Simulation summary

| formula | space group | experiment | functional | result |
|---|---|---|---|---|
| Li2MnCrO4 | C2/c | - | r²SCAN | formation enthalpy -2.30 eV atom⁻¹ |
| trigonal KNaGa₂H₆ | P3̄1c | - | r²SCAN | first-step weight loss due to H₂ release 0.61 % |
| monoclinic NaY(PO₄)F | C2/m | - | r²SCAN | formation enthalpy -3.21 eV atom⁻¹ |
| rhombohedral CdCN₂ (cadmium cyanamide) | R3̄m | - | r2SCAN+rVV10 | D_calc 4.85 g cm⁻³; energy above the lowest-energy combination of other phases -27 meV atom⁻¹; cohesion energy 4.71 eV atom⁻¹ |
| orthorhombic Fe₃P (triiron phosphide) | Pnma | Fe3P (I-4): formation enthalpy -39 kcal/mol (298 K) | GGA-PBE | formation enthalpy -0.29 eV atom⁻¹ |
| (P2I4)(NH3) | P1 | - | r2SCAN+D4 | formation enthalpy -0.17 eV atom⁻¹ |
| monoclinic IrSn | P2₁/m | - | GGA-PBE | calculated bandgap energy 0.00 eV |
| cubic TlBeF₃ | Pm3̄m | - | GGA-PBE | formation enthalpy -2.20 eV atom⁻¹ |
| monoclinic MgSiTe₃ | C2/m | - | r2SCAN+rVV10 | D_calc 4.16 g cm⁻³; cohesion energy 3.21 eV atom⁻¹ |
| rhombohedral K₃Cu₃FeF₁₂ | R3̄ | - | r²SCAN | atomic volume 13.6 Å^3/atom |
| triclinic Ni₄CrCl₁₀ | P1̄ | - | r2SCAN+U+rVV10 | current spin polarization P (maximized over direction) 0.0 %; largest altermagnetic splitting between spin-up and spin-down bands 0.00 eV; average altermagnetic (AM) splitting of opposite-spin bands 0.000 eV |
| hexagonal HfIrGe | P6̄2m | - | r²SCAN | formation enthalpy -0.89 eV atom⁻¹ |
| orthorhombic MoTcBr₇ | Amm2 | - | r2SCAN+rVV10 | calculated Eg^dir 0.44 eV |
| hexagonal GdPt₂ | P6₃/mmc | - | r²SCAN | bulk modulus 171 GPa |
| cubic CsSnBr3 | Pm-3m | - | r²SCAN | formation enthalpy -1.36 eV atom⁻¹ |
| cubic Ba₂ScPaO₆ | Fm3̄m | - | r²SCAN | D_calc 6.85 g cm⁻³; cohesion energy 6.80 eV atom⁻¹ |
| HfBeBi | R-3m | - | r²SCAN | shear modulus μ 16 GPa; elastic modulus 41 GPa |
| Hf3Co2RuSn3 | P-62m | - | r²SCAN | magnetic moment per atom 0.00 Bohr magnetons per atom |
| NaTi2VO6 | P21/m | - | r2SCAN+rVV10 | D_calc 3.56 g cm⁻³; cohesion energy 6.28 eV atom⁻¹ |
| rhombohedral NbHSe₂ | R3m | - | vdW-DF-cx | formation enthalpy -0.80 eV atom⁻¹ |
| CsSc(SeO3)2 | R-3m | - | GGA-PBE | magnetic moment per atom 0.00 Bohr magnetons per atom |
| monoclinic Mn₂O(PO₄) | C2/c | - | r2SCAN+U | D_calc 3.97 g cm⁻³ |
| trigonal Mg₂PbP₂ | P3̄m1 | - | r2SCAN+rVV10 | magnetic moment per atom 0.00 Bohr magnetons per atom |
| laurionite (lead hydroxide chloride) | - | - | r2SCAN+rVV10 | magnetic moment per atom 0.00 Bohr magnetons per atom |